1. the gas-phase reaction SiH2Me2 → SiHMe2 + H: PBE0-D3(BJ) Si-L bond length in the reactant (L = leaving ligand, bound through H) 1.491 angstrom, Σ(Wiberg-Mayer bond orders) to the leaving ligand 0.94, compliance-based force constant of the bond that breaks 275 N/m, q_Bader(LG), reactant (LG = leaving group) -0.69 e, De (frozen fragment geometries) 389 kJ/mol
2. the gas-phase reaction SiH3Me → SiH2Me + H: PBE0-D3(BJ) Si-L bond length in the reactant (L = leaving ligand, bound through H) 1.487 angstrom, Σ(Wiberg-Mayer bond orders) to the leaving ligand 0.96, compliance-based force constant of the bond that breaks 280 N/m, q_Bader(LG), reactant (LG = leaving group) -0.68 e, De (frozen fragment geometries) 387 kJ/mol
3. the gas-phase reaction SiH3(NsBu2) → SiH2(NsBu2) + H: PBE0-D3(BJ) Si-L bond length in the reactant (L = leaving ligand, bound through H) 1.496 angstrom, Σ(Wiberg-Mayer bond orders) to the leaving ligand 0.89, compliance-based force constant of the bond that breaks 265 N/m, q_Bader(LG), reactant (LG = leaving group) -0.69 e, De (frozen fragment geometries) 369 kJ/mol